| formula | space group | functional | remark | E_f [eV atom⁻¹] | experiment |
|---|---|---|---|---|---|
| Ca₃Ga₃SnGe₂H₃ | #146 | PET-OMAD-S (machine-learned potential) | - | -0.5 | - |
| Sr₂Bi | #139 | SevenNet-0 (machine-learned potential) | - | -0.8 | - |
| WC-type tantalum arsenide | - | DFT (PBEsol) | - | -0.6 | - |
| D022-TiGa₃ | - | rev-vdW-DF2 | - | -0.4 | - |
| GaAl₃N₂As₂ | #115 | PET-OMat-S (machine-learned potential) | - | -0.4 | - |
| AlB2-type titanium diboride | #191 | DFT (PBE) | - | -1.1 | formation enthalpy = -298.9 kJ/mol (SHS calorimetry) |
| HfTi₂N₃ | #139 | PET-OMAD-S (machine-learned potential) | - | -1.9 | - |
| Cr₃Sn | #223 | r2SCAN meta-GGA | - | 0.5 | - |
| TaMo₃ | #123 | DFT (PBE) | - | -0.1 | - |
| L12 Pt3In | Pm-3m | PET-OMat-S (machine-learned potential) | - | -0.4 | - |
| greenockite (cadmium sulfide) | - | PET-OMat-S (machine-learned potential) | - | -0.6 | formation enthalpy = -161.9 kJ/mol (single crystal, 298 K) |
| antiperovskite Na₃OI | - | r2SCAN meta-GGA | doubtful: it includes the strain energy of another functional's geometry | -1.5 | - |
| HgZn₂SSe₂ | #119 | PET-OMat-S (machine-learned potential) | - | -0.5 | - |
| Rb₃KCl₄ | #221 | DFT (PBE) | - | -2.1 | - |
| CaPb₂Bi₂ | #164 | DFT-LDA | - | -0.2 | - |
| TiTaC | R3m | MACE-MPA-0 (machine-learned potential) | - | -0.6 | - |